DFT results

Q: What does r2SCAN give for Mg on B's site next to N on B's site in h-BN [P63/mmc] (at the measured lattice, charge +2, C1 symmetry, atom: the defect's N, with 3 N as neighbours)?
A: The on-site force constant (stiffest axis, with all other atoms held) is 72.7 eV/Å², the on-site force constant (middle axis, with all other atoms held) is 54.4 eV/Å² and the on-site force constant (softest axis, with all other atoms held) is 19.9 eV/Å².

Task: estimate the r2SCAN result for N on O's site next to a vacancy of O in wurtzite ZnO [P63mc] (charge +2, Cs symmetry, atom: the defect's N, with 4 Zn as neighbours).
Answer: on-site force constant (stiffest axis, with all other atoms held) 20.5 eV/Å², on-site force constant (middle axis, with all other atoms held) 11.5 eV/Å² and on-site force constant (softest axis, with all other atoms held) 9.20 eV/Å²

Q: What does r2SCAN give for a defect pair of a Si substitutional on Hf and a N substitutional on O (SiHf–NO) in ordered Hf0.5Zr0.5O2 [Pc] (polar orthorhombic phase, Hf and Zr in alternate (001) planes, charge +3, at a 3-fold site of O, C1 symmetry, atom: the defect's Si, with 4 O and 1 N as neighbours)?
A: The on-site force constant (stiffest axis, with all other atoms held) is 40.9 eV/Å², the on-site force constant (middle axis, with all other atoms held) is 31.1 eV/Å² and the on-site force constant (softest axis, with all other atoms held) is 22.4 eV/Å².

Task: estimate the r2SCAN result for interstitial H in theta-Al2O3 [C2/m] (charge +1, Cs symmetry, atom: the defect's H, with 1 O as neighbours).
Answer: on-site force constant (stiffest axis, with all other atoms held) 45.2 eV/Å², on-site force constant (middle axis, with all other atoms held) 3.91 eV/Å², on-site force constant (softest axis, with all other atoms held) 1.15 eV/Å² and harmonic zero-point energy with H less that with D 89 meV

Task: estimate the r2SCAN result for B on Si's site next to a vacancy of O in HfSiO4 [I41/amd] (charge 0, Cs symmetry, atom: the defect's B, with 3 O as neighbours).
Answer: on-site force constant (stiffest axis, with all other atoms held) 47.0 eV/Å², on-site force constant (middle axis, with all other atoms held) 37.2 eV/Å² and on-site force constant (softest axis, with all other atoms held) 13.7 eV/Å²

Task: estimate the r2SCAN result for a defect pair of an interstitial F atom and a Ge substitutional on Ga (F_i–Ge_Ga) in gallium nitride (charge 0, Cs symmetry, atom: the defect's F, with 1 Ge, 2 Ga and 6 N as neighbours) (remark: further local modes may be missing).
Answer: on-site force constant (stiffest axis, with all other atoms held) 17.2 eV/Å², on-site force constant (middle axis, with all other atoms held) 16.1 eV/Å² and on-site force constant (softest axis, with all other atoms held) 12.4 eV/Å²

Q: What does r2SCAN give for a defect pair of a C substitutional on S and a C substitutional on S (CS–CS) in 2H-tungsten disulfide [P63/mmc] (2H polytype, at the measured lattice, charge 0, D3h symmetry, atom: one of the defect's two C, with 1 C and 3 W as neighbours)?
A: The on-site force constant (stiffest axis, with all other atoms held) is 21.1 eV/Å², the on-site force constant (middle axis, with all other atoms held) is 20.9 eV/Å² and the on-site force constant (softest axis, with all other atoms held) is 16.5 eV/Å².

Task: estimate the r2SCAN result for a defect pair of the N self-interstitial and a B substitutional on Al (N_i–B_Al) in aluminum nitride (charge +3, Cs symmetry, atom: the defect's N, with 2 N and 1 B as neighbours) (remark: the structure may be metastable in r2SCAN).
Answer: on-site force constant (stiffest axis, with all other atoms held) 65.5 eV/Å², on-site force constant (middle axis, with all other atoms held) 46.4 eV/Å² and on-site force constant (softest axis, with all other atoms held) 22.1 eV/Å²

Task: estimate the r2SCAN result for a defect pair of a Zn substitutional on Sn and a N substitutional on O (ZnSn–NO) in rutile tin dioxide [P42/mnm] (charge +2, C1 symmetry, atom: the defect's N, with 2 O and 1 Zn as neighbours).
Answer: on-site force constant (stiffest axis, with all other atoms held) 34.5 eV/Å², on-site force constant (middle axis, with all other atoms held) 22.8 eV/Å² and on-site force constant (softest axis, with all other atoms held) 6.05 eV/Å²

Task: estimate the r2SCAN result for B on Si's site next to B on Si's site in 3C-SiC [F-43m] (3C polytype, charge -1, Cs symmetry, atom: the defect's B with the shorter distance to its nearest C, with 3 C as neighbours).
Answer: on-site force constant (stiffest axis, with all other atoms held) 20.9 eV/Å², on-site force constant (middle axis, with all other atoms held) 20.8 eV/Å² and on-site force constant (softest axis, with all other atoms held) 9.96 eV/Å²

Q: What does r2SCAN give for N on O's site next to Si on Hf's site in HfO2 [Pca21] (charge -1, at a 4-fold site of O, C1 symmetry, atom: the defect's N, with 1 Si, 3 Hf and 2 O as neighbours) (remark: the structure may be metastable in r2SCAN)?
A: The on-site force constant (stiffest axis, with all other atoms held) is 28.9 eV/Å², the on-site force constant (middle axis, with all other atoms held) is 14.9 eV/Å² and the on-site force constant (softest axis, with all other atoms held) is 11.8 eV/Å².

Q: What does r2SCAN give for a defect pair of a F substitutional on O and a B substitutional on Be (FO–BBe) in wurtzite beryllium oxide (charge +1, Cs symmetry, atom: the defect's F, with 3 Be as neighbours)?
A: The on-site force constant (stiffest axis, with all other atoms held) is 12.9 eV/Å², the on-site force constant (middle axis, with all other atoms held) is 11.9 eV/Å² and the on-site force constant (softest axis, with all other atoms held) is 11.2 eV/Å².

Q: What does r2SCAN give for a defect pair of a Si substitutional on Ga and an O substitutional on As (SiGa–OAs) in gallium arsenide (charge 0, Cs symmetry, atom: the defect's Si, with 1 O and 3 As as neighbours)?
A: The on-site force constant (stiffest axis, with all other atoms held) is 33.0 eV/Å², the on-site force constant (middle axis, with all other atoms held) is 14.4 eV/Å² and the on-site force constant (softest axis, with all other atoms held) is 10.1 eV/Å².

Task: estimate the r2SCAN result for a defect pair of an interstitial H atom and a Zn substitutional on Ga (H_i–Zn_Ga) in gallium antimonide (charge 0, C3v symmetry, atom: the defect's H, with 1 Sb and 1 Zn as neighbours).
Answer: on-site force constant (stiffest axis, with all other atoms held) 13.5 eV/Å², on-site force constant (middle axis, with all other atoms held) 0.30 eV/Å², on-site force constant (softest axis, with all other atoms held) 0.30 eV/Å² and harmonic zero-point energy with H less that with D 44 meV

Task: estimate the r2SCAN result for a defect pair of a Cd monovacancy and a F substitutional on Te (VCd–FTe) in cadmium telluride (charge +1, Cs symmetry, atom: the defect's F, with 2 Cd as neighbours) (remark: the structure may be metastable in r2SCAN).
Answer: on-site force constant (stiffest axis, with all other atoms held) 8.57 eV/Å², on-site force constant (middle axis, with all other atoms held) 2.24 eV/Å² and on-site force constant (softest axis, with all other atoms held) 0.81 eV/Å²

Q: What does r2SCAN give for Si on Ga's site next to a vacancy of As in CuAu-I ordered InGaAs2 [P-4m2] (In and Ga in alternate (001) planes (the real alloy is mostly random), charge 0, Cs symmetry, atom: the defect's Si, with 3 As as neighbours)?
A: The on-site force constant (stiffest axis, with all other atoms held) is 7.22 eV/Å², the on-site force constant (middle axis, with all other atoms held) is 6.72 eV/Å² and the on-site force constant (softest axis, with all other atoms held) is 6.30 eV/Å².

Q: What does r2SCAN give for Ge on C's site next to interstitial H in C [Fd-3m] (charge +1, C1 symmetry, atom: the defect's H, with 2 C as neighbours)?
A: The on-site force constant (stiffest axis, with all other atoms held) is 35.7 eV/Å², the on-site force constant (middle axis, with all other atoms held) is 6.65 eV/Å², the on-site force constant (softest axis, with all other atoms held) is 1.00 eV/Å² and the harmonic zero-point energy with H less that with D is 86 meV.

Q: What does r2SCAN give for Li on In's site in zinc-blende InP [F-43m] (charge -2, Td symmetry, atom: the defect's Li, with 4 P as neighbours)?
A: The on-site force constant (stiffest axis, with all other atoms held) is 3.73 eV/Å², the on-site force constant (middle axis, with all other atoms held) is 3.72 eV/Å² and the on-site force constant (softest axis, with all other atoms held) is 3.67 eV/Å².

Q: What does r2SCAN give for Cl on Se's site next to Cl on Se's site in 2H-WSe2 [P63/mmc] (2H polytype, at the measured lattice, charge 0, D3h symmetry, atom: the other of the defect's two Cl, with 3 W as neighbours) (remark: the structure may be metastable in r2SCAN)?
A: The on-site force constant (stiffest axis, with all other atoms held) is 7.49 eV/Å², the on-site force constant (middle axis, with all other atoms held) is 5.58 eV/Å² and the on-site force constant (softest axis, with all other atoms held) is 5.50 eV/Å².

Q: What does r2SCAN give for a defect pair of an interstitial H atom and an interstitial H atom (H_i–H_i) in gallium phosphide (charge 0, D2d symmetry, atom: one of the defect's two H, with 1 H as neighbours)?
A: The on-site force constant (stiffest axis, with all other atoms held) is 32.1 eV/Å², the on-site force constant (middle axis, with all other atoms held) is 1.99 eV/Å², the on-site force constant (softest axis, with all other atoms held) is 0.57 eV/Å² and the harmonic zero-point energy with H less that with D is 59 meV.

Q: What does r2SCAN give for a defect pair of a Ge substitutional on Zr and a C substitutional on O (GeZr–CO) in m-zirconia (charge +2, at a 3-fold site of O, C1 symmetry, atom: the defect's C, with 2 O and 1 Ge as neighbours)?
A: The on-site force constant (stiffest axis, with all other atoms held) is 63.6 eV/Å², the on-site force constant (middle axis, with all other atoms held) is 56.1 eV/Å² and the on-site force constant (softest axis, with all other atoms held) is 11.9 eV/Å².

Q: What does r2SCAN give for a defect pair of a N substitutional on O and an Al substitutional on Y (NO–AlY) in cubic yttrium oxide (charge 0, C1 symmetry, atom: the defect's N, with 1 Al, 3 Y and 3 O as neighbours)?
A: The on-site force constant (stiffest axis, with all other atoms held) is 13.5 eV/Å², the on-site force constant (middle axis, with all other atoms held) is 6.25 eV/Å² and the on-site force constant (softest axis, with all other atoms held) is 5.91 eV/Å².

Task: estimate the r2SCAN result for S on Ge's site in diamond-cubic Ge [Fd-3m] (at the measured lattice, charge +1, Td symmetry, atom: the defect's S, with 4 Ge as neighbours) (remark: the cell may be too small).
Answer: on-site force constant (stiffest axis, with all other atoms held) 4.27 eV/Å², on-site force constant (middle axis, with all other atoms held) 4.24 eV/Å² and on-site force constant (softest axis, with all other atoms held) 4.22 eV/Å²

Q: What does r2SCAN give for a N substitutional on O (NO) in hexagonal lanthanum oxide (charge +4, at a 4-fold site of O, C1 but nearly Cs symmetry, atom: the defect's N, with 2 O and 4 La as neighbours)?
A: The on-site force constant (stiffest axis, with all other atoms held) is 38.1 eV/Å², the on-site force constant (middle axis, with all other atoms held) is 25.4 eV/Å² and the on-site force constant (softest axis, with all other atoms held) is 2.73 eV/Å².

Q: What does r2SCAN give for a defect pair of an interstitial H atom and a Ca monovacancy (H_i–V_Ca) in fluorite calcium fluoride (charge -1, C2v symmetry, atom: the defect's H, with 2 F and 1 Ca as neighbours)?
A: The on-site force constant (stiffest axis, with all other atoms held) is 7.26 eV/Å², the on-site force constant (middle axis, with all other atoms held) is 5.63 eV/Å², the on-site force constant (softest axis, with all other atoms held) is 5.14 eV/Å² and the harmonic zero-point energy with H less that with D is 68 meV.